When ordered RbIBr0.5Cl1.5 (R3m) is calculated with DFT-r2SCAN, the average electronic part of the relative permittivity is 3.272, the zero-frequency electronic refractive index (directional average) is 1.809 and the birefringence (ne − no) is 0.515.
When Cd2GeS4 (I-42m) (on the lattice of Co2GeS4) is calculated with vdW-DF-cx, the computed bandgap is 1.77 eV.
When InAl3N3P (Amm2) is calculated with vdW-DF2, the enthalpy of formation is -0.68 eV atom⁻¹.
When Ag2SO2 (Fdd2) is calculated with TM (remark: doubtful: it includes the strain energy of another functional's geometry), the energy of mixing ΔE_mix (reference states: Ag2O3 and Ag2S3, both in space group Fdd2) is 40.82 meV atom⁻¹.
When Pb2ZnS3 (Cmcm) is calculated with DFT-r2SCAN, the conduction-band effective mass is 0.42 mₑ.
When ScAgS2 (P-421m) is calculated with DFT (LDA), the ΘD (elastic) is 362.0 K.
When W3Ru5 (P-6m2) is calculated with MS2 (remark: doubtful: it includes the strain energy of another functional's geometry), the enthalpy of formation is 0.08 eV atom⁻¹.
We ran DFT-PBEsol on Sr5CaGe2O2 (I4/mmm) and found that its enthalpy of formation is -1.49 eV atom⁻¹.
We ran DFT-r2SCAN on CuZnAlSe3 (Cm) (remark: without LO-TO splitting) and found that its highest phonon wavenumber at q = 0 (without LO–TO splitting) is 381 1/cm.
We ran PET-OMAD-S+D3(BJ) (machine-learned potential) on Sn3S2Se4 (P-3m1) (+4.5% biaxial strain in the (0001) plane) (remark: doubtful: it relaxed to a cell whose proportions differ from the given one's by over 8%) and found that its lowest zone-centre optic mode frequency (negative when imaginary) is 36.48 1/cm.
We ran DFT-r2SCAN on BaNb2F6 (P-31m) and found that its ω_max(Γ) of the simulation cell is 513.2 1/cm.
When ordered In0.5Ga0.5As0.75Sb0.25 (P3m1) (-0.8% uniaxial strain along [1-100]) is calculated with PET-OMAD-S (machine-learned potential) (remark: without LO-TO splitting), the highest phonon wavenumber at q = 0 (without LO–TO splitting) is 241 1/cm.
We ran rSCAN on Cs2AsF5 (I4mm) and found that its enthalpy of formation is -2.66 eV atom⁻¹.
We ran DFT-PBEsol on Mg2BN2Cl (C2/c) and found that its lowest zone-centre optic mode frequency (negative when imaginary) is 55.27 1/cm, its average electronic part of the relative permittivity is 3.421 and its zero-frequency electronic refractive index (directional average) is 1.850.
When zinc-blende BeS (F-43m) (+1.5% biaxial strain in the (001) plane) is calculated with DFT-r2SCAN, the lowest zone-centre optic mode frequency (negative when imaginary) is 540.3 1/cm.
When Mg4ScAg (P4/mmm) is calculated with DFT (LDA), the electronic density of states near the Fermi level (within about 0.2 eV) is 0.718 states/eV per atom.